A neutral As vacancy (site 4 of 7) in Ga8As7Sb [P3m1] (48-atom cell, from the pure elements) was studied in r2SCAN (remark: doubtful), where its formation energy equals 3.54 eV.